Ti3Ta2AlC2 (P3m1), on the lattice of Zr3Ta2AlC2
functional: hybrid DFT (HSE06)
calculated band gap: 0.00 eV

VCo₆Ge₆ (P6/mmm)
functional: optB86b-vdW
calculated band gap: 0.00 eV

cubic perovskite thallium manganese fluoride, +1% strain applied along the [001] axis
functional: hybrid DFT (HSE06)
calculated band gap: 4.28 eV

WAlO₄ (Cmmm), (001) in-plane biaxial strain of +0.75%
functional: DFT (r2SCAN)
calculated band gap: 0.00 eV

Ba₂ZnSO₆ (R-3m)
functional: DFT (PBEsol)
calculated band gap: 1.64 eV

NbTaCo3Ir (R3m)
functional: hybrid DFT (HSE06)
calculated band gap: 0.00 eV

Zr3Bi2Sn (Cmcm)
functional: HSEsol
calculated band gap: 0.00 eV

In₆Se₅S (P3m1)
functional: HSE06+D3(BJ)
calculated band gap: 1.20 eV

La3Zn2N3P2 (I4/mmm)
functional: vdW-DF2
calculated band gap: 0.00 eV

NbPt₃ (Pm-3m), +0.75% strain applied along the [001] axis
functional: hybrid DFT (HSE06)
calculated band gap: 0.00 eV

Na₂ZnSnCl₆ (R3)
functional: DD-r2SCANH
calculated band gap: 4.70 eV

K₂InBr₄Cl (I4mm)
functional: hybrid DFT (HSE06)
calculated band gap: 3.94 eV